Simulation summary

r2SCAN gives Sc on Hf's site next to Sc on Hf's site in monoclinic HfO2 (space group P21/c) (charge 0) a Bader charge of one O atom 1.2 Å from the defect center of -1.37 e, a Bader charge of one O atom 1.9 Å from the defect center of -0.71 e, a Bader charge of one O atom 2.4 Å from the defect center of -1.31 e, a Bader charge of one O atom 2.7 Å from the defect center of -1.34 e, a Bader charge of one O atom 2.8 Å from the defect center of -1.35 e and an average Bader charge of 2 O atoms 3.0 Å from the defect center (lower-valued of 2 types at that distance) of -1.35 e.

PBEsol gives vacancy-compensated Gd-doped Pca2₁ Hf0.75Zr0.25O2, Gd on 12.5% of cation sites and vacancies on 3.12% of O sites (no applied stress, one quasirandom Hf21Zr7Gd4O62 supercell, single-domain homogeneous reversal by way of the T phase (P4_2/nmc)) (remark: the same calculation in r2SCAN+rVV10 missed its lab check; real films switch at far lower fields) a theoretical intrinsic coercivity from the steepest slope of the polarization-reversal path, forward of 7.9 MV/cm and a theoretical intrinsic coercivity from the steepest slope of the polarization-reversal path, backward of 2.5 MV/cm.